DFT results

PBEsol run on NaAuC2N2 in R-3, +0.5% biaxial strain in the (0001) plane finished: average electron effective mass = 0.21 m_0
MACE-MPA-0 (machine-learned potential) run on GdInGa2O6 in Cm, #8 finished: volume = 13.0 Å³/atom
PBEsol run on Ge2SiN4 in P21/m, #11, uniaxially strained by -2% along [100] finished: maximum first-shell bond length around silicon = 1.765 Å, ⟨ε_⊥⟩ = 0.604 %
PBEsol run on Au7Cu in C2/m, #12, (100)-plane biaxial strain: +3% finished: volume = 17.0 Å³/atom
PBEsol run on La2BiAlO6 in P4/mmm, #123 finished: volume = 13.9 Å³/atom
MACE-MPA-0 (machine-learned potential) run on BaSrZr2O6 in Pmm2, #25, uniaxially strained by -1.2% along [001] finished: total energy per atom referenced to zero strain = 1.448 meV/atom, tension-positive uniaxial stress = -2.651 GPa
HSE06 run on Sc3InN4 in C2/m, -1.5% biaxial strain in the (001) plane finished: computed bandgap = 2.03 eV
PBE+D3(BJ) run on TaMoS2Se2 in P3m1, #156, (0001)-plane biaxial strain: -1.5% finished: DOS near E_F (about ±0.2 eV) = 0.430 states/eV per atom, total energy per atom referenced to zero strain = 7.157 meV/atom, ⟨σ_∥⟩ (tension positive) = -3.787 GPa